Computed values

According to PET-OMat-S (machine-learned potential), the (100) surface plane of hafnium germanate (HfGeO₄) (Cmmm) (6.6 Å slab) has a surface energy per unit area of 0.63 J m-2.
At the PBE level, the Al₂Ni (112̄0) surface (P3̄m1) (8.3 Å slab) shows a surface energy per unit area of 1.41 J m-2.
At the PBE level, the (100) surface plane of hafnium silicon telluride (HfSiTe) (P4/nmm) (9.1 Å slab) shows a surface energy per unit area of 1.42 J m-2.
According to rev-vdW-DF2, the LaRuSi₃ (100) surface (I4mm) (6.4 Å slab) (remark: doubtful: it includes the strain energy of another functional's geometry) has a surface energy per unit area of 1.49 J m-2.
According to PBEsol, the KTiSe₂ (112̄0) surface (R3m) (5.6 Å slab) has a surface energy per unit area of 0.36 J m-2.
At the PBE level, the (010) surface of GeCSi6 (Cm) (3.7 Å film) shows a surface energy per unit area of 0.91 J m-2.
At the SevenNet-l3i5 (machine-learned potential) level, the (001) surface plane of titania (TiO₂) (Pnma) (9.0 Å slab) (remark: doubtful) shows a surface energy per unit area of 0.75 J m-2. As measured, TiO2 (rutile, P42/mnm) has a mean surface energy of 2.2 J/m² (anhydrous surface).
According to PET-OMat-S (machine-learned potential), the rhombohedral sodium niobium oxide (112̄0) surface (R3c) (5.5 Å slab) has a surface energy per unit area of 0.60 J m-2.